cubic Pb2CoWO6 / PET-OMat-S (machine-learned potential) (remark: without LO-TO splitting) / top optical phonon: 799 cm-1
ordered In0.25Al0.75P0.25Sb0.75 [R3m] / PBEsol / energy of formation: -0.15 eV/atom
TaCo [Immm] / HSE06 / volume: 14.1 Å³/atom
BeCd3Te4 [P-4m2] / SevenNet-0 (machine-learned potential) / volume: 32.4 Å³/atom
BaSrTiS4 [I4mm] / TASK / hole mass (harmonic mean over directions): 0.658 m_e
NbAlMo6 [P4/mmm] / rVV10 / density of states within about 0.2 eV of the Fermi level: 0.867 states/eV per atom
V3Cr5 [Cmmm] / optB88-vdW / density of states within about 0.2 eV of the Fermi level: 0.574 states/eV per atom
La2CdPtO6 [R-3], ε_[1-100] = +1.2%, uniaxial / GW (G0W0 from r2SCAN) / calculated smallest direct gap: 3.408 eV
MnFe4PdPt2 [Pmmm], on the lattice of MnFe4PdNi2 / r²SCAN / calculated band gap: 0.00 eV
Nb2Os3Sn2 [R3m] / SCAN+rVV10 / volume: 17.5 Å³/atom
Mg5CdS2Se4 [P1] / r²SCAN / mean electron mass: 0.23 m_e
Cd4ZnHgSe5Te [Cm], ε_[001] = -3%, uniaxial / HSE06 / longest distance from Hg to its first shell of neighbours: 2.770 Å / mean transverse strain: 1.105 %